Calculated properties

Task: estimate the r2SCAN+rVV10 result for C26H18Se2 (P-1) (remark: doubtful).
Answer: directional harmonic mean hole mass ⟨1/m_h*⟩⁻¹ 3.945 mₑ